Simulation summary

compound	case	functional	remark	dissociation energy D_0 [eV]
WCl₅(AsH₃)⁺ → WCl₅⁺ + AsH₃ (gas phase)	-	ωB97M-V//ωB97X-D3(BJ)	not checked against measurements; far from the other functionals	0.97
gas-phase dissociation Hf(NMe2)2(OiPr)⁻ → Hf(NMe2)2⁻ + OiPr	-	ωB97M-V//ωB97X-D3(BJ)	not checked against measurements	5.23
gas-phase dissociation In(O)Me⁻ → InO⁻ + CH3	-	ωB97M-V//ωB97X-D3(BJ)	not checked against measurements	0.85
gas-phase reaction WO₂F⁻ → WO₂⁻ + F	-	ωB97M-V//ωB97X-D3(BJ)	not checked against measurements	6.67
gas-phase dissociation BMe2(PH3)⁻ → BMe(PH3)⁻ + CH3	-	ωB97M-V//ωB97X-D3(BJ)	not checked against measurements	4.16
the gas-phase dissociation iPr-amd⁺ (rearranged) → (CH3)2CHNCNCH(CH3)2⁺ + CH3	parent molecule: the neutral radical of the N,N'-diisopropylacetamidinato ligand	ωB97M-V//ωB97X-D3(BJ)	not checked against measurements	3.90
GeO₂⁻(g) → GeO(g) + O⁻(g)	-	ωB97M-V//ωB97X-D3(BJ)	not checked against measurements	3.45
the gas-phase dissociation WF6(PMe3)⁺ (in loosely held pieces) → WF5(PMe3) + F⁺	-	ωB97M-V//ωB97X-D3(BJ)	not checked against measurements	14.10
gas-phase dissociation MoCp2H2⁺ → MoCp2H⁺ + H	-	ωB97M-V//ωB97X-D3(BJ)	not checked against measurements	2.64
gas-phase dissociation SnH3(SiMe3)⁻ → SnH2(SiMe3)⁻ + H	-	ωB97M-V//ωB97X-D3(BJ)	not checked against measurements; the ion is at best metastable	0.83
GaH(NH₂)₂⁻(g) → Ga(NH₂)₂(g) + H⁻(g)	-	ωB97M-V//ωB97X-D3(BJ)	not checked against measurements; the ion is at best metastable	2.43
WOBr⁻(g) → WO(g) + Br⁻(g)	-	ωB97M-V//ωB97X-D3(BJ)	not checked against measurements; a ground state's spin is unsure	2.46
Sn(NH₂)₄⁺ → Sn(NH₂)₃⁺ + NH₂ (gas phase)	-	ωB97M-V//ωB97X-D3(BJ)	not checked against measurements; a structure keeps a stray imaginary mode	1.28
gas-phase dissociation CuCl(SMe2)⁺ → CuCl + Me2S⁺	-	ωB97M-V//ωB97X-D3(BJ)	not checked against measurements; the double hybrid and the other functionals disagree	1.45
the gas-phase dissociation BH2(NH3)⁻ (in loosely held pieces) → BH(NH3)⁻ (as loosely held pieces) + H	-	ωB97M-V//ωB97X-D3(BJ)	not checked against measurements	5.99
gas-phase dissociation Sb(vinyl)2⁻ → Sb(vinyl)⁻ + C2H3	-	ωB97M-V//ωB97X-D3(BJ)	not checked against measurements	2.84
gas-phase dissociation OF2⁻ (much stretched) → OF⁻ + F	-	ωB97M-V//ωB97X-D3(BJ)	not checked against measurements	1.93
unimolecular decomposition of the isolated, weakly bound NF₂Br⁻ complex to NF₂⁻ and atomic Br	-	ωB97M-V//ωB97X-D3(BJ)	not checked against measurements	2.31
Br⁺ elimination from ZrOBr⁺ in vacuum to yield ZrO	-	ωB97M-V//ωB97X-D3(BJ)	not checked against measurements; a ground state's spin is unsure; spin-contaminated	8.69
the gas-phase dissociation Ru(MeCp)H⁻ → Ru(MeCp) + H⁻	-	ωB97M-V//ωB97X-D3(BJ)	not checked against measurements; a ground state's spin is unsure	2.96
Lu + Br⁺ dissociation channel of gas-phase LuBr⁺	-	ωB97M-V//ωB97X-D3(BJ)	not checked against measurements; includes a large, rough spin-orbit shift; an atom's spin-orbit lowering may be too small	9.37
the gas-phase dissociation La(OH)⁺ → La⁺ + OH	-	ωB97M-V//ωB97X-D3(BJ)	not checked against measurements; an atom's spin-orbit lowering may be too small	5.55
the gas-phase dissociation CH2I2⁺ (rearranged) → CH2I + I⁺	-	ωB97M-V//ωB97X-D3(BJ)	not checked against measurements	3.32
gas-phase dissociation SiMe3(nPr)⁺ → SiMe2(nPr)⁺ + CH3	-	ωB97M-V//ωB97X-D3(BJ)	not checked against measurements	1.10